## ZrInS2 in R3m, compare: mixture
RPBE against the same mixture results
E_RPBE(compound) − E_RPBE(competing-phase mixture): 15 meV atom⁻¹

## Al4NiLa in Cmcm, compare: mixture
RPBE against the same mixture results
E_RPBE(compound) − E_RPBE(competing-phase mixture): 20 meV atom⁻¹